Crystal  Space group  Case  Method  Remark  Result
silver dicyanamide  #62  under biaxial strain of +2% in the (001) plane  DFT (PBEsol)  without LO-TO splitting  ω$_{max}$(Γ) 2335 cm^-1
Zr$_{3}$RhCu$_{2}$Al$_{3}$  #189  -  rMS-RPBEl  -  DOS within ~0.2 eV of E$_{F}$ 0.771 states/eV per atom